Compound  Space group  Case  Functional  Remark  Result
HfZrCl₆  P312, trigonal  under 4.5 GPa pressure  LDA  -  electronic density of states near the Fermi level (within about 0.2 eV) 0.609 states/eV per atom
Li3Ag  Fm-3m  +1.6% biaxial strain in the (001) plane  PBE+D3(BJ)  -  electronic density of states near the Fermi level (within about 0.2 eV) 0.363 states/eV per atom; average vF 7.630 10⁵ m/s; E_strain 0.440 meV/atom; half-trace of the in-plane stress tensor (compression negative) 0.183 GPa
L10 TiGa  P4/mmm, tetragonal  -  r2SCAN  -  electronic density of states near the Fermi level (within about 0.2 eV) 0.621 states/eV per atom; average vF 4.727 10⁵ m/s
Ni₂Ge  P6₃/mmc, hexagonal  under 6 GPa pressure  LAK  -  electronic density of states near the Fermi level (within about 0.2 eV) 0.545 states/eV per atom
CuAlO₂  P4mm, tetragonal  -  r2SCAN+rVV10  -  electronic density of states near the Fermi level (within about 0.2 eV) 0.221 states/eV per atom; average vF 1.730 10⁵ m/s
Nb  Fm-3m  -  PBEsol  -  electronic density of states near the Fermi level (within about 0.2 eV) 1.525 states/eV per atom
Ru7Rh3  P-6m2  -  PBE  -  electronic density of states near the Fermi level (within about 0.2 eV) 0.986 states/eV per atom
Ag₄Rh₂HgSi  R3m, rhombohedral  -  PBEsol  -  electronic density of states near the Fermi level (within about 0.2 eV) 0.506 states/eV per atom
CoAg₂Cu  Pmm2, orthorhombic  under 12 GPa pressure  r2SCAN  -  electronic density of states near the Fermi level (within about 0.2 eV) 0.377 states/eV per atom; average vF 5.793 10⁵ m/s; spin polarization ratio near the Fermi energy -33.63 %; maximum atom-resolved spin moment 1.955 μB
Pd₃PtGe₂Si₂  Pm, monoclinic  uniaxial strain ε = -0.5% along [100]  PBE  -  electronic density of states near the Fermi level (within about 0.2 eV) 0.279 states/eV per atom
Ag₃Li₃Sn₂  Pmm2, orthorhombic  fixed Ag₃Zn₃Sn₂ cell  PBE  doubtful  electronic density of states near the Fermi level (within about 0.2 eV) 0.348 states/eV per atom
MnPtNi₂  Pmm2, orthorhombic  biaxial ε∥ = -2%, (001) plane  LDA  -  electronic density of states near the Fermi level (within about 0.2 eV) 1.307 states/eV per atom; average vF 2.123 10⁵ m/s; spin polarization ratio near the Fermi energy 11.63 %; maximum atom-resolved spin moment 3.144 μB
TiNbAlC  P-6m2  +1.6% biaxial strain in the (0001) plane, other dimensions held  rSCAN  -  electronic density of states near the Fermi level (within about 0.2 eV) 0.346 states/eV per atom
Co3SeGe2S  R3m  on the lattice of Co3SeSn2S  LDA  -  electronic density of states near the Fermi level (within about 0.2 eV) 0.781 states/eV per atom; maximum atom-resolved spin moment 0.000 μB
SrFeCO₂  P4/mmm, tetragonal  biaxial ε∥ = -1.2%, (100) plane  PBEsol  -  electronic density of states near the Fermi level (within about 0.2 eV) 0.361 states/eV per atom; spin polarization ratio near the Fermi energy -4.13 %; maximum atom-resolved spin moment 1.931 μB; E_strain 3.787 meV/atom; half-trace of the in-plane stress tensor (compression negative) -3.966 GPa
NbWS₄  P6̄m2, hexagonal  biaxial ε∥ = +1.5%, (0001) plane  PBE  -  electronic density of states near the Fermi level (within about 0.2 eV) 0.442 states/eV per atom
InPb3  Fm-3m  -  LAK  -  electronic density of states near the Fermi level (within about 0.2 eV) 0.595 states/eV per atom
Si₂CGe  P4̄m2, tetragonal  -  PBE  -  electronic density of states near the Fermi level (within about 0.2 eV) 0.207 states/eV per atom; average vF 4.934 10⁵ m/s
SnSiGe₂  R3m, rhombohedral  -  LDA+SOC  doubtful  electronic density of states near the Fermi level (within about 0.2 eV) 0.055 states/eV per atom
YRu3SnSi  P-6m2  -  PBE+SOC  -  electronic density of states near the Fermi level (within about 0.2 eV) 0.938 states/eV per atom; maximum atom-resolved spin moment 0.152 μB
ScNi₅  P6/mmm, hexagonal  biaxial ε∥ = +2.4%, (101̄0) plane  PBE  -  electronic density of states near the Fermi level (within about 0.2 eV) 1.032 states/eV per atom; spin polarization ratio near the Fermi energy -34.88 %; maximum atom-resolved spin moment 0.376 μB; E_strain 12.81 meV/atom; half-trace of the in-plane stress tensor (compression negative) 6.460 GPa
MoTiTe₄  P4/mmm, tetragonal  -  WC  -  electronic density of states near the Fermi level (within about 0.2 eV) 1.126 states/eV per atom; spin polarization ratio near the Fermi energy 3.62 %; maximum atom-resolved spin moment 1.273 μB
WSiC2  P63mc  -  WC  -  electronic density of states near the Fermi level (within about 0.2 eV) 0.477 states/eV per atom
TaNbW₂  P2/m, monoclinic  uniaxial strain ε = -3% along [100]  SCAN  -  electronic density of states near the Fermi level (within about 0.2 eV) 0.626 states/eV per atom